First-principles data

1. In₈Te₃Se₃S₂ (Pm), +2% (001) biaxial strain: PBE+D3(BJ) atomic volume 31.4 Å³ per atom